According to rev-vdW-DF2, a (0001)-oriented slab of TiZn₃ intermetallic (about 8 Å thick) has a DOS near E_F (about ±0.2 eV) of 0.884 states/eV per atom.